First-principles data

HSE06@PBE run on vacancy-ordered double perovskite rubidium hexaiodoplatinate, (1 1 1) surface plane, film thickness 6.4 Å finished: ionization energy = 6.12 eV
hybrid DFT (HSE06) run on NaAgCo2O4 (space group C2/m), (010) surface, 5.7 Å film (remark: doubtful: the step to a band edge, which was taken from another method's bands, may not hold here) finished: ionization energy = 5.22 eV
DFT (r2SCAN) run on Al3P2As (space group P3m1), (11-20) surface, 9.8 Å film finished: ionization energy = 5.83 eV
DFT (PBEsol) run on O₄SiSn (space group No. 65), (0 1 0) surface plane, film thickness 6.4 Å finished: ionization energy = 7.57 eV
HSE06@PBE run on silicon (space group No. 12), (0 0 1) surface plane, slab thickness 4.7 Å, H-passivated finished: ionization energy = 5.69 eV
r²SCAN+D4 run on Ga3NAs2 (space group Imm2), (100) surface, 5.6 Å film finished: ionization energy = 5.40 eV
hybrid DFT (HSE06) run on C₂SiTi (space group No. 156), (11-20) surface plane, film thickness 8.1 Å finished: ionization energy = 4.73 eV
DFT (LDA) run on BiSbSe₃ (space group No. 160), sheet, thickness of 3 layers (remark: doubtful) finished: ionization energy = 5.53 eV